First-principles data

Calculations on FeV2O5 (Cmcm, #63) with hybrid DFT (HSE06) yield a calculated smallest direct gap of 1.56 eV.
With DFT (r2SCAN), we obtain for Sc4PtCu3 (R-3m) a Sc 3d PDOS per atom integrated over occupied states of 1.9, a Sc 3d-band center vs. E_F (occupied states) of -2.15 eV, a Pt 5d PDOS per atom integrated over occupied states of 9.0, a Pt 5d-band center vs. E_F (occupied states) of -3.99 eV, a Cu 3d PDOS per atom integrated over occupied states of 9.7 and a Cu 3d-band center vs. E_F (occupied states) of -3.28 eV.